* rock-salt AgCl, +2% biaxial strain in the (001) plane: DFT-PBE theoretical band gap 0.78 eV [measured: unstrained AgCl (Fm-3m): band gap = 3.2 eV (298 K)]
* KMgSb [P4/nmm], on the lattice of KMgBi: WC theoretical band gap 1.19 eV
* Li₂RhScO₄ [P3̄m1, #164], at 7.5 GPa: hybrid DFT (HSE06) theoretical band gap 3.01 eV
* TiSn₂S₃Se₃ [P3m1, #156]: DFT (r2SCAN) (remark: doubtful: the gap is so narrow that the bands may be crossed or inverted) theoretical band gap 0.12 eV
* TiSnS4 [P-3m1], at 2 GPa: TASK theoretical band gap 0.50 eV
* SnGeSiN₄ [Cm, #8], +0.5% biaxial strain in the (001) plane: WC theoretical band gap 1.06 eV
* Sc₂YAlO₆ [P6̄m2, #187]: DFT (r2SCAN) theoretical band gap 4.00 eV
* Cu₂CaSnSe₄ [I4̄2m, #121]: hybrid DFT (HSE06) theoretical band gap 1.40 eV
* B3 MgO: hybrid DFT (HSE06) theoretical band gap 5.23 eV [measured: MgO (Fm-3m): band gap = 7.8 eV (direct)]
* monoclinic InGaO3 [C2/m], +3% biaxial strain in the (001) plane: HSE06@PBE theoretical band gap 2.89 eV [measured: unstrained InGaO3 (β-Ga2O3 type, C2/m): band gap = 3.3 eV (approximate)]
* La₂IrCuSb₄ [P4̄m2, #115]: DFT-PBEsol theoretical band gap 0.00 eV
* InGaAl₂N₄ [P3m1, #156]: DFT (r2SCAN) theoretical band gap 1.51 eV